We ran harmonic transition-state theory on rev-vdW-DF2 on the elementary step CH3OH* → CH2OH* + H* on the Ru(0001) surface precovered by 1.9 chd nm⁻² (1.59 nm² cell, chd: 1,3-cyclohexadiene) (remark: this method missed its lab check on clean surfaces' barriers; any barrier to entering the layer is left out) and found that its base-10 logarithm of the reaction probability per incident gas molecule at 300 °C, if not blocked by the layer is -4.6.